{"compound": "gaseous FeCp⁻", "system": "quintet, anion of: (cyclopentadienyl)iron", "method": "ωB97X-D3(BJ)", "shortest central atom–ligand distance d(Fe–C) [Å]": 2.332, "largest Fe–C separation between centre and ligand [Å]": 2.472}